Calculated properties

Crystal  Space group  Method  Formation energy [eV atom⁻¹]
Ba3VO6  No. 36  r²SCAN  -2.81
Ba2Y3Si2O8F5  No. 32  r²SCAN  -3.82
Na3VO4·3H2O  R3  r²SCAN  -1.68
Ta(NH3)3F5  No. 14  r2SCAN+rVV10  -1.52
BaZn2(BO3)2  No. 19  r²SCAN  -2.44
CaMn2PN  Cmcm  r²SCAN  -0.96
TaW  Fd-3m  r²SCAN  -0.07
MgZnMoO4  Imma  r2SCAN+U  -2.22